Computed values

GeV2S4 (space group P-3m1), (01-11) surface by r²SCAN (remark: may be polar) → surface energy σ 0.61 J/m2
Sc-Ni compound ScNi5 (space group P6/mmm), (10-10) facet by r²SCAN → surface energy σ 2.16 J/m2
Ni2Pd4CuAg (space group P4/mmm), (104) surface by r²SCAN → surface energy σ 1.43 J/m2
scandium rhodium oxide Sc3RhO6 (space group R-3), (21-34) facet by r²SCAN+rVV10 → surface energy σ 1.74 J/m2
Mn2CoAl (space group F-43m), (311) surface by r²SCAN → surface energy σ 2.32 J/m2
Li6NI3 (space group Fm-3m), (111) facet by r²SCAN → surface energy σ 0.13 J/m2
silver manganese aluminum telluride AgMn2AlTe4 (space group I-42m), (101) facet by r²SCAN+rVV10 → surface energy σ 0.54 J/m2
BaBiMgOsO6 (space group R3), (0001) facet by r²SCAN (remark: may be polar) → surface energy σ 0.97 J/m2